First-principles data

gas-phase dissociative electron attachment e⁻ + FeCpMe(CO) → FeCp(CO) + CH3⁻
functional: B2GP-PLYP-D3(BJ)//ωB97X-D3(BJ)
remark: not checked against measurements; spin-contaminated
0 K thermochemical threshold energy: 2.26 eV

the reaction Si2H6* → SiH3SiH2* + H* on Si-terminated CoSi2(111) precovered with 3.6 CO per nm², 1.12 nm² cell
functional: rev-vdW-DF2
remark: not checked against measurements
ΔE_rxn (species adsorbed separately): -0.55 eV

low-cristobalite SiO2(101) with 4.9 single silanol groups per square nanometre, reaction O-MoCl4* + AlMe3 → O-MoMeCl3* + AlMe2Cl (ligand swap with a co-reactant; following O-H* + MoCl5 → O-MoCl4* + HCl; the grafted Mo is bonded to one O of the surface), 1.63 nm² slab cell
functional: RPBE//r²SCAN+rVV10
remark: not checked against measurements; no saddle was found; the barrier from the intact adsorbed state is unknown
max(Ej − Ei) over all states i and later states j of the reaction path, including the desorbed state: 0.00 eV

gas-phase reaction Pt(CH2CHCH2)2 → Pt + CH2CHCH2CH2CHCH2
functional: r²SCAN-D4//PBE0-D3(BJ)
remark: the same calculation in ωB97M-V missed its lab check on main-group barriers; the saddle lies below the separated products; the products need a change of spin
ΔH‡ at 298 K for one step: 213.9 kJ/mol

clean C54 TiSi2(001) surface, C atom (bonded to 2 H, C and S) of intact adsorbed BuSH, 0.64 nm⁻² coverage
functional: PBEsol ΔSCF on r²SCAN+rVV10 geometries
remark: not checked against measurements; the thin slab distorts; the surface is metastable, as it has a lower form
core-level C 1s binding-energy shift (relative to C bonded to 2 H, C and S in gaseous BuSH, after adding the adsorbate-free surface's work function): -1.80 eV

amorphous Si3N4 with 4.3 NH2 and 4.3 NH per nm², reaction C11H19O2* + H2 → Hthd + H* at a full inhibitor layer of 2,2,6,6-tetramethyl-3,5-heptanedione (enol) (bound by Hthd + NH2* → C11H19O2* + NH3; 1.7 per nm²), 1.16 nm² cell
functional: HSE06-D3(BJ)//r²SCAN+rVV10
remark: r2SCAN+rVV10 missed its lab check on layers' densities and losses; crowded by its periodic images; its edge-sharing tetrahedra may be unusually reactive; one patch of a glass that a learned potential made; the slab has a lower form
ΔE‡ relative to the separated reactants: 1.84 eV
max ΔE‡ from a minimum on the path: 1.72 eV

amorphous HfO2 surface bearing 6.7 OH groups per nm², bis(cyclopentadienyl)dimethylhafnium adsorbed on a full inhibitor layer of acetylacetone (enol) (bound by Hacac + OH* → C5H7O2* + H2O; 3.3 per nm²), less one molecule per cell,, lateral cell area: 1.19 nm²
functional: ωB97M-V//r²SCAN+rVV10
remark: not checked against measurements; one patch of a glass that a learned potential made
molecular adsorption energy, E(surface + molecule) − E(surface) − E(molecule): -0.72 eV

gaseous MoH2Cl4, name: tetrachlorodihydridomolybdenum
functional: ωB97X-D3(BJ)
remark: the neutral has a lower form
ZPE: 0.605 eV
smallest harmonic wavenumber: 94 cm⁻¹
highest harmonic frequency: 2196 cm⁻¹